Task: estimate the DFT (PBEsol) result for ordered In0.8Al0.2As0.8Sb0.2 [Imm2].
Answer: isotropic shear modulus μ (Hill approximation) 26.23 GPa, Young's modulus E in the Hill approximation 67.92 GPa, polycrystalline Poisson's ratio ν (Hill average) 0.295, estimated Vickers hardness (empirical correlation) 3.960 GPa, longitudinal sound velocity vl (polycrystalline) 4.111 km s⁻¹ and transverse elastic wave velocity in the polycrystal 2.217 km s⁻¹

Task: estimate the MACE-MPA-0 (machine-learned potential) result for WMo2CrC4 [Cm].
Answer: bulk elastic modulus 364 GPa

Task: estimate the DFT (PBEsol) result for Ca6SnSiO2 [P4/mmm] (-1.2% biaxial strain in the (110) plane).
Answer: strain energy 2.938 meV/atom and avg. in-plane stress (+ = tension) -1.810 GPa

Q: What does DFT (PBEsol) give for Mg6Zr3Sc5 [Amm2] (62% unlike-species pairs, Amm2 ordering)?
A: The formation energy is -0.05 eV atom⁻¹.

Task: estimate the optPBE-vdW result for MnAg2 [C2/m].
Answer: D(E) averaged from about 0.2 eV below to about 0.2 eV above EF 0.624 states/eV per atom and largest on-site spin moment 3.856 μ_B

Task: estimate the HSE06 hybrid DFT result for Zr2PdMn3Al2 [P3m1] (under biaxial strain of -1.6% in the (10-10) plane).
Answer: net magnetic moment μ 1.27 μB/atom

Task: estimate the DFT (PBEsol) result for Ti3Pt2NiGe3 [P3m1].
Answer: formation energy -0.83 eV atom⁻¹

Task: estimate the HSE06 hybrid DFT result for YNi2Ge2 [P4/nmm].
Answer: cell volume per atom 15.7 Å^3/atom

Task: estimate the HSE06 hybrid DFT result for CsRbNiBr5 [Imm2].
Answer: volumetric mass density 3.721 g/cm^3, average nearest-neighbor distance 2.727 Å, lattice parameter along the a axis 7.604 Å, b-axis lattice constant 7.766 Å, c lattice constant 10.23 Å and average distance from the Br site to its first coordination shell 2.396 Å

Task: estimate the PBEsol+D3(BJ) result for NaAlSe2 [P-3m1].
Answer: Debye temperature from elastic constants 350.2 K

Q: What does rVV10 give for Np2Rh2Sn [P4/mbm] (+3% strain along [001], no Poisson relaxation)?
A: The net magnetic moment μ is 1.35 μB/atom.

Task: estimate the DFT (PBEsol) result for Cs6TeSO8F2 [F-43m] (-1.5% biaxial strain in the (111) plane) (remark: doubtful).
Answer: hole conductivity effective mass (directional harmonic mean) 3.324 m_0

Task: estimate the r2SCAN meta-GGA result for Sc2CoCGe [C2/m].
Answer: average C-site bond length (9 nearest neighbors) 2.442 Å

Q: What does PBEsol+DMFT give for L12 CoPt3 (-1.5% [110] uniaxial strain)?
A: The largest long-lived d-shell local moment in the paramagnetic state is 1.736 μ_B and the largest instantaneous d-shell magnetic moment is 1.967 μ_B.

Task: estimate the WC result for D022 VAl3 [I4/mmm] (under +2.4% shear between [100] and [001]).
Answer: D(E) averaged from about 0.2 eV below to about 0.2 eV above EF 0.250 states/eV per atom and Fermi-surface average of vF 1.992 10⁵ m/s

Task: estimate the r2SCAN meta-GGA result for AlB2-type TiB2 [P6/mmm] (+3.6% strain along [11-20], no Poisson relaxation).
Answer: D(E) averaged from about 0.2 eV below to about 0.2 eV above EF 0.132 states/eV per atom, strain energy 21.77 meV/atom and applied uniaxial stress (σ > 0 for tension) 22.00 GPa